Q: What does r²SCAN+rVV10 give for Cs2MgInSb2 (space group #72)?
A: The free-carrier plasma energy without interband screening is 2.21 eV, the lowest unscreened intraband plasma energy over electric-field directions is 0.11 eV, the energy of the lowest-lying plasmon is 0.82 eV, the interband transition threshold is 1.01 eV, the width of the transparent region above the plasmon frequency is 0.19 eV and the solar absorptance of an opaque sample is 65 %.

Q: What does r2SCAN give for BaMgIn2Ge (space group #44)?
A: The free-carrier plasma energy without interband screening is 2.56 eV, the lowest unscreened intraband plasma energy over electric-field directions is 2.21 eV, the energy of the lowest-lying plasmon is 11.22 eV, the solar absorptance of an opaque sample is 45 %, the daylight transmittance of a 10 nm film is 19 % and the width of the photon-energy range with hyperbolic dispersion is 0.00 eV.

Task: estimate the r2SCAN result for Ni8BAs2 (space group #12).
Answer: free-carrier plasma energy without interband screening 3.70 eV, lowest unscreened intraband plasma energy over electric-field directions 2.95 eV, energy of the lowest-lying plasmon 17.72 eV, plasmonic figure of merit −ε′/ε″ at 633 nm 0.09, solar absorptance of an opaque sample 42 % and daylight transmittance of a 10 nm film 26 %

Q: What does r2SCAN give for V2CrB2 (space group #127)?
A: The free-carrier plasma energy without interband screening is 3.04 eV, the lowest unscreened intraband plasma energy over electric-field directions is 2.98 eV, the solar absorptance of an opaque sample is 41 %, the daylight transmittance of a 10 nm film is 18 %, the width of the photon-energy range with hyperbolic dispersion is 0.00 eV and the mean imaginary part of the interband dielectric function from 800 to 2500 nm is 48.

Q: What does r2SCAN give for Sc3Ni3Al (space group #63)?
A: The free-carrier plasma energy without interband screening is 3.31 eV, the lowest unscreened intraband plasma energy over electric-field directions is 2.14 eV, the energy of the lowest-lying plasmon is 14.03 eV, the plasmonic figure of merit −ε′/ε″ at 633 nm is 0.08, the solar absorptance of an opaque sample is 40 % and the daylight transmittance of a 10 nm film is 27 %.

Q: What does r²SCAN+rVV10 give for Sc5Te6 (space group #12)?
A: The free-carrier plasma energy without interband screening is 3.50 eV, the lowest unscreened intraband plasma energy over electric-field directions is 3.22 eV, the energy of the lowest-lying plasmon is 17.01 eV, the solar absorptance of an opaque sample is 63 %, the daylight transmittance of a 10 nm film is 55 % and the width of the photon-energy range with hyperbolic dispersion is 0.00 eV.

Q: What does r2SCAN give for Mg5Ag4In (space group P4/mmm)?
A: The free-carrier plasma energy without interband screening is 7.41 eV, the lowest unscreened intraband plasma energy over electric-field directions is 6.69 eV, the energy of the lowest-lying plasmon is 8.87 eV, the plasmonic figure of merit −ε′/ε″ at 633 nm is 1.5, the solar absorptance of an opaque sample is 16 % and the daylight transmittance of a 10 nm film is 23 %.

Q: What does r2SCAN give for Mg2CuAg5 (space group #55)?
A: The free-carrier plasma energy without interband screening is 8.46 eV, the lowest unscreened intraband plasma energy over electric-field directions is 8.38 eV, the energy of the lowest-lying plasmon is 7.66 eV, the plasmonic figure of merit −ε′/ε″ at 633 nm is 8.9, the solar absorptance of an opaque sample is 14 % and the daylight transmittance of a 10 nm film is 61 %.